Simulation summary

formula  symmetry  method  result
Ba₂Ir₂Li₂O₉  C2, no. 5  r2SCAN  maximum local magnetic moment 0.96 μ_B; magnetisation μ_0M 0.00 T
Bi₂CrNiO₆  R3, no. 146  r2SCAN+U  maximum local magnetic moment 2.13 μ_B; magnetisation μ_0M 0.39 T; absolute DOS spin polarization at E_F 100 %; energy change from FM to the most stable non-FM ordering 9 meV per magnetic atom
CuMn₂NaP₂  P4/nmm, no. 129  r2SCAN  maximum local magnetic moment 3.70 μ_B; magnetisation μ_0M 0.00 T; energy change from FM to the most stable non-FM ordering -462 meV per magnetic atom
(NO2)CoNF4  P2/m  r2SCAN+U+rVV10  maximum local magnetic moment 3.07 μ_B; magnetisation μ_0M 0.00 T; energy change from FM to the most stable non-FM ordering -74 meV per magnetic atom